| Formula | Space group | Functional | Isotropic shear modulus μ (Hill approximation) [GPa] | Modulus of elasticity (Hill average) [GPa] | Elastic tensor component C11 [GPa] | Elastic tensor component C12 [GPa] | Elastic tensor component C13 [GPa] | Elastic tensor component C33 [GPa] |
|---|---|---|---|---|---|---|---|---|
| rhombohedral ordered PbS0.2Te0.8 | R-3m | PET-OMat-S (machine-learned potential) | 19.12 | 49.39 | 64.13 | 23.96 | 31.77 | 52.41 |